Simulation summary

Q: What does DFT-r2SCAN give for the HfSi/Si(001) interface, with segregated S?
A: The interfacial energy is 1.40 J m⁻².

Task: estimate the DFT-r2SCAN result for the TaPt2/AlGaN2(0001) interface.
Answer: interfacial energy 1.94 J m⁻²

Task: estimate the DFT-r2SCAN result for YPd3 on InGaAs2(001).
Answer: interfacial energy 0.38 J m⁻²

Q: What does DFT-r2SCAN give for the Pt2Si/Si(111) interface, with segregated Sb?
A: The interfacial energy is 0.55 J m⁻².

Q: What does DFT-r2SCAN give for the Nb4N5/ZnS(110) interface?
A: The interfacial energy is 1.52 J m⁻².

Q: What does DFT-r2SCAN give for the PtGa2/ZnTe(110) interface?
A: The interfacial energy is 0.82 J m⁻².

Task: estimate the DFT-r2SCAN result for the Hf/ZnS(001) interface.
Answer: interfacial energy -0.85 J m⁻²

Q: What does DFT-r2SCAN give for Er3Si5 on In2AsP(110)?
A: The interfacial energy is 0.10 J m⁻².

Task: estimate the DFT-r2SCAN result for the Pt/BeTe(110) interface.
Answer: interfacial energy -0.54 J m⁻²

Task: estimate the DFT-r2SCAN result for NbSi2 on BP(110).
Answer: interfacial energy 2.18 J m⁻²

Q: What does DFT-r2SCAN give for VPd3 on CdSe(0001)?
A: The interfacial energy is 0.73 J m⁻².

Task: estimate the DFT-r2SCAN result for the ErGa3/6H-SiC(000-1) interface.
Answer: interfacial energy 1.35 J m⁻²

Task: estimate the DFT-r2SCAN result for the La3Se4/3C-SiC(001) interface.
Answer: interfacial energy 2.36 J m⁻²

Task: estimate the DFT-r2SCAN result for PdSb on CdS(10-10).
Answer: interfacial energy 0.59 J m⁻²

Task: estimate the DFT-r2SCAN result for the C49-TiSi2/Si(111) interface, with segregated Mg.
Answer: interfacial energy 1.29 J m⁻²

Task: estimate the DFT-r2SCAN result for the TaAl3/H-terminated diamond(001) interface.
Answer: interfacial energy 1.95 J m⁻²

Task: estimate the DFT-r2SCAN result for HfN on β-Ga2O3(-201).
Answer: interfacial energy -2.56 J m⁻²

Task: estimate the DFT-r2SCAN result for Mo3Si on Si(111), with segregated In.
Answer: interfacial energy 1.40 J m⁻²

Q: What does DFT-r2SCAN give for the YGa2/Cd2SeTe(001) interface?
A: The interfacial energy is -0.20 J m⁻².

Q: What does DFT-r2SCAN give for the Ca5Ge3/diamond(001) interface?
A: The interfacial energy is 4.01 J m⁻².

Task: estimate the DFT-r2SCAN result for MoIr on 3C-SiC(110).
Answer: interfacial energy 2.29 J m⁻²

Q: What does DFT-r2SCAN give for RuSb on diamond(111)?
A: The interfacial energy is 3.69 J m⁻².

Q: What does DFT-r2SCAN give for the Ca/Si(001) interface?
A: The interfacial energy is -0.51 J m⁻².

Task: estimate the DFT-r2SCAN result for the Ta2Co/Si(001) interface.
Answer: interfacial energy 0.21 J m⁻²